First-principles data

antipolar orthorhombic Pbca ZrO<sub>2</sub> with an yttrium cation fraction of 6.25% and a compensating oxygen-vacancy concentration of 1.56% of O sites, epitaxial constraint: polar phase (001), biaxial strain +3%, orientation of lowest energy for this phase, 1 SQS, Zr<sub>30</sub>Y<sub>2</sub>O<sub>63</sub>
functional: r2SCAN+rVV10
effective coordination number of Y: 6.4
mean bond length of Y: 2.282 Å
effective coordination number of Zr: 6.7
mean bond length of Zr: 2.166 Å
effective coordination number of O: 3.4
mean bond length of O: 2.168 Å

amorphous Si3N4 with 4.3 NH2 and 4.3 NH per nm², RuO4 adsorbed on a full inhibitor layer of benzenethiol (bound by PhSH + NH2* → C6H5S* + NH3; 3.4 per nm²), 1.16 nm² cell, gas at 10 Pa
functional: transition-state theory on HSE06-D3(BJ)//r2SCAN+rVV10
remark: not checked against measurements; one patch of a glass that a learned potential made; the slab has a lower form; with estimated vibrations
log10 of the equilibrium fractional coverage by the intact molecule, ignoring reactions (250 °C): -8.7